DFT results

revPBE run on zinc-blende GaP [F-43m] finished: harmonic mean of the directional hole effective masses = 0.222 m_0; vs expt.: hole mass 0.5 m_e (298 K)
GGA-PBE run on hexagonal La2O2S, biaxial ε∥ = +3%, (0001) plane finished: harmonic mean of the directional hole effective masses = 2.076 m_0